Calculated properties

Q: What does vdW-DF2 give for HF adsorbed on bare Ti(0001) (coverage 0.84 per nm², reacted: split into F (on Ti) and H (on Ti), 1 F-H bond opened)?
A: The shortest adsorbate–surface F–Ti distance is 2.13 Å.

Task: estimate the rev-vdW-DF2 result for ClF3 adsorbed on TiN(111), with a full layer of NH in the places of the next N (coverage 1.08 per nm², reacted: split into F2Cl (on Ti) and F (on Ti), 1 Cl-F bond opened) (remark: an idealized termination).
Answer: shortest adsorbate–surface F–Ti distance 1.82 Å

Q: What does rev-vdW-DF2 give for WF6 on bare C54-phase TiSi2(001) (molecular adsorption, coverage 0.64 nm⁻²) (remark: the thin slab distorts; the surface is metastable, as it has a lower form; at best metastable, as a reacted form is lower in r2SCAN+rVV10)?
A: The shortest adsorbate–surface F–Ti distance is 1.96 Å.

Task: estimate the r2SCAN+rVV10 result for CF4 adsorbed on the clean anatase TiO2(101) surface (molecular adsorption, coverage 0.86 nm⁻²).
Answer: shortest adsorbate–surface F–Ti distance 2.53 Å and largest Δr(C–F) upon adsorption 0.030 Å